transition-state theory on rev-vdW-DF2//r²SCAN+rVV10 gives bis(cyclopentadienyl)dimethylhafnium adsorbed on AlN(0001) with three NH2 and one NH3 per four surface Al atoms (1.00 nm² surface unit cell, gas-phase pressure of 10 Pa) (remark: not checked against measurements; the polar slab has an unscreened field) a log10 of the equilibrium fractional coverage by the intact molecule, ignoring reactions (250 °C) of -8.5. transition-state theory on r²SCAN+rVV10 gives RuO4 adsorbed on a full inhibitor layer of butanethiol (bound by BuSH → C4H9S* + ½ H2; 6.1 per nm²) on clean Cu(111) surface (1.48 nm² surface unit cell, gas-phase pressure of 10 Pa) (remark: not checked against measurements; the adsorbed precursor is ionized, so this holds only at about one per cell; with estimated vibrations) a log10 of the equilibrium fractional coverage by the intact molecule, ignoring reactions (250 °C) of -3.6. transition-state theory on HSE06-D3(BJ)//r²SCAN+rVV10 gives tetrakis(dimethylamido)hafnium adsorbed on a full inhibitor layer of pivalic acid (bound by tBuCOOH + OH* → C5H9O2* + H2O; 3.3 per nm²), less one molecule per cell, on OH-terminated amorphous HfO2 (6.7 OH nm⁻²) (1.19 nm² surface unit cell, gas-phase pressure of 10 Pa) (remark: not checked against measurements; one patch of a glass that a learned potential made; with estimated vibrations) a log10 of the equilibrium fractional coverage by the intact molecule, ignoring reactions (250 °C) of -5.1. transition-state theory on rev-vdW-DF2//r²SCAN+rVV10 predicts that H2O adsorbed on a full inhibitor layer of 1,2,4-triazole (bound by triazole + OH* → C2H2N3* + H2O; 3.4 per nm²) on amorphous SiO2 with 4.1 OH per nm² (1.45 nm² cell, gas at 10 Pa) (remark: r2SCAN+rVV10 missed its lab check on layers' densities and losses; one patch of a glass that a learned potential made; the slab has a lower form) has a log10 of the equilibrium fractional coverage by the intact molecule, ignoring reactions (250 °C) of -7.3. transition-state theory on rev-vdW-DF2//r²SCAN+rVV10 predicts that H2 adsorbed on a full inhibitor layer of acetic acid (bound by AcOH + OH* → C2H3O2* + H2O; 5.4 per nm²) on amorphous Al2O3 with 7.2 OH per nm² (1.11 nm² cell, gas at 10 Pa) (remark: r2SCAN+rVV10 missed its lab check on layers' densities and losses; one patch of a glass that a learned potential made; the reference surface relaxed to a lower form; the slab has a lower form) has a log10 of the equilibrium fractional coverage by the intact molecule, ignoring reactions (250 °C) of -7.9. transition-state theory on optB88-vdW//r²SCAN+rVV10 predicts that HfI4 adsorbed on bare W(110) (1.13 nm² cell, gas at 10 Pa) (remark: not checked against measurements) has a log10 of the equilibrium fractional coverage by the intact molecule, ignoring reactions (250 °C) of 0.0. transition-state theory on HSE06-D3(BJ)//r²SCAN+rVV10 gives MoF6 adsorbed on wurtzite CoO(0001) with 5.7 bridging OH per nm² (a model of cobalt's native oxide) (1.40 nm² cell, gas at 10 Pa) (remark: not checked against measurements; includes a rearrangement of the surface) a log10 of the equilibrium fractional coverage by the intact molecule, ignoring reactions (250 °C) of 0.0. transition-state theory on rev-vdW-DF2//r²SCAN+rVV10 gives bis(ethylbenzene)molybdenum adsorbed on a full inhibitor layer of bis(dimethylamino)dimethylsilane (bound by SiMe2(NMe2)2 → SiC4H12N* + C2H6N*; 1.1 per nm²), less one molecule per cell, on bare TiN(100) (1.78 nm² cell, gas at 10 Pa) (remark: not checked against measurements; a structure isn't fully relaxed; with estimated vibrations) a log10 of the equilibrium fractional coverage by the intact molecule, ignoring reactions (250 °C) of -7.8. transition-state theory on optB88-vdW//r²SCAN+rVV10 predicts that bis(acetylacetonato)dioxomolybdenum adsorbed on a full inhibitor layer of bis(dimethylamino)dimethylsilane (bound by SiMe2(NMe2)2 → SiC6H17N2* + ½ H2; 2.0 per nm²), less one molecule per cell, on clean Mo(110) surface (1.54 nm² surface unit cell, gas-phase pressure of 10 Pa) (remark: not checked against measurements; with estimated vibrations) has a log10 of the equilibrium fractional coverage by the intact molecule, ignoring reactions (250 °C) of 0.0. transition-state theory on HSE06-D3(BJ)//r²SCAN+rVV10 predicts that MoO2Cl2 adsorbed on a full inhibitor layer of benzoic acid (bound by PhCOOH + NH2* → C7H5O2* + NH3; 4.3 per nm²) on a-Si3N4 slab terminated by NH2 (4.3 nm⁻²) and NH (4.3 nm⁻²) (1.16 nm² surface unit cell, gas-phase pressure of 10 Pa) (remark: not checked against measurements; one patch of a glass that a learned potential made; the slab has a lower form; with estimated vibrations) has a log10 of the equilibrium fractional coverage by the intact molecule, ignoring reactions (400 °C) of -9.6. transition-state theory on ωB97M-V//r²SCAN+rVV10 gives (cyclopentadienyl)tris(dimethylamido)hafnium adsorbed on amorphous Si2N2O slab bearing NH2 (1.7 nm⁻²), OH (3.4 nm⁻²) and NH (3.4 nm⁻²) (1.18 nm² surface unit cell, gas-phase pressure of 10 Pa) (remark: not checked against measurements; one patch of a glass that a learned potential made; the slab has a lower form) a log10 of the equilibrium fractional coverage by the intact molecule, ignoring reactions (250 °C) of -6.4. transition-state theory on rev-vdW-DF2//r²SCAN+rVV10 predicts that (1-ethyl-1,4-cyclohexadiene)(ethylbenzene)ruthenium adsorbed on a full inhibitor layer of (dimethylamino)trimethylsilane (bound by SiMe3(NMe2) → SiC5H14N* + ½ H2; 1.9 per nm²), less one molecule per cell, on clean Ru(0001) surface (1.57 nm² surface unit cell, gas-phase pressure of 10 Pa) (remark: not checked against measurements; with estimated vibrations) has a log10 of the equilibrium fractional coverage by the intact molecule, ignoring reactions (250 °C) of -1.1.